When Co3AuN (Pm-3m) is calculated with r2SCAN, the largest atomic moment is 1.62 μB, the magnetisation is 1.06 T, the size of the spin polarisation at Fermi level is 54 % and the lead of parallel spins over the best other order is 65 meV per magnetic atom.